Compound; System; Theory; Remark; Result
bare W(110) surface; reaction MoO2Cl2 → MoCl* + O* + O* + Cl* (in which further bonds part too), slab cell with a surface area of 1.13 nm²; optB88-vdW//r2SCAN+rVV10; "not checked against measurements; other bonds change too"; reaction energy (from the separated reactants to the adsorbed products, with the surface annealed) -5.45 eV
CH2CHCHCH2* + O* → CH2CHCHCH* + OH* on Ru(10-11); -; r2SCAN+rVV10//rev-vdW-DF2; not checked against measurements; reaction energy (each species adsorbed separately) 0.21 eV
Al2O3 in the amorphous state; reaction Al-O + NH3 → Al-NH2 + H-O of one molecule with one Al-O bond, minimum over the sampled bonds of this type; rev-vdW-DF2 on r2SCAN+rVV10 geometries; "the same calculation in r2SCAN+rVV10 missed its lab check on reaction energies; a learned potential made the glass; the search is unsure in glasses with a metal; the attacked bond doesn't fully break"; reaction energy (from the free gas and the empty glass, negative if favourable) 0.27 eV
cleavage of hydrogen from surface-bound CH3C(CH2)CH2, with CH3C(CH)CH2 and H both staying adsorbed, on RuAl(100) terminated by aluminum; -; rev-vdW-DF2; not checked against measurements; reaction energy (each species adsorbed separately) 0.72 eV
otherwise clean silicon(001)-2×1 with one carbon atom in the nearest like top site not bonded to the site; reaction H* + H* → H2(g) (recombinative desorption) at neighbouring atoms of two dimers in one row (Si-H and Si-H), lateral cell area of 2.36 nm²; HSE06-D3(BJ)//r2SCAN+rVV10; "not checked against measurements; a bare dimer is flat rather than buckled in some state; a state with two lone dangling bonds may have a lower, spin-polarized form"; "reaction energy (to the separated products) 1.90 eV; reaction energy (to the adsorbed products, before desorption) 2.05 eV"
splitting of Si3H8* into SiH3SiH2* + SiH3* on the mixed cobalt/silicon-terminated CoSi(100) surface; -; RPBE//rev-vdW-DF2; "not checked against measurements; an adsorbate has partly split"; reaction energy (each species adsorbed separately) -0.26 eV
cleavage of hydrogen from surface-bound CH3C(CH2)CH3, with CH3C(CH)CH3 and H both staying adsorbed, on TaSi2(10-12) terminated by silicon; -; r2SCAN+rVV10//rev-vdW-DF2; not checked against measurements; reaction energy (each species adsorbed separately) -0.19 eV
methylated a-SiO2 slab modeling SiOCH, bearing 2.8 Si-CH3 groups and 1.4 OH groups per nm²; "reaction EtSH → SEt* + H* (by S-H scission, opening one of the surface's Si-O bonds; EtSH = ethanethiol), slab cell with a surface area of 1.45 nm²"; rev-vdW-DF2//r2SCAN+rVV10; "not checked against measurements; one patch of a glass that a learned potential made; the slab may have a lower form"; reaction energy (from the separated reactants to the adsorbed products) -0.15 eV